Calculations on orthorhombic NbB(001)/monoclinic Ba2ZnO3(001) with r2SCAN+rVV10 with HSE06 band edges (remark: this method failed a lab check: a barrier's change between two metals on one substrate) yield an electron barrier of 1.17 eV and a hole barrier of 3.30 eV.